First-principles data

We ran r²SCAN+SOC on a bismuth substitutional on tin in Cu3Sn (P63/mmc, no. 194) (1 in 6) and found that its density of electronic states g(E) within roughly 0.4 eV on either side of the Fermi level is 0.255 states/eV per atom.
When neutral antisite tellurium on the indium sublattice in InGaTe2 (R-3m, no. 166) (28-atom cell) is calculated with DFT (LDA), the density of electronic states g(E) within roughly 0.4 eV on either side of the Fermi level is 0.430 states/eV per atom.
When Nb3In (Pm-3n, no. 223) is calculated with TPSS, the density of electronic states g(E) within roughly 0.4 eV on either side of the Fermi level is 1.323 states/eV per atom.
We ran DFT-r2SCAN on TiNbCo4 (F-43m) and found that its density of electronic states g(E) within roughly 0.4 eV on either side of the Fermi level is 1.345 states/eV per atom.